We ran r²SCAN on the (110) surface of HfZrCu2 in P4mm and found that its surface energy is 1.8 J/m2.
When Mg2Sn(CN2)N2 in P-3m1 is calculated with r²SCAN, the density is 4.48 g/cm³, the energy above competing phases is 38 meV/atom and the cohesive energy is 4.77 eV/atom.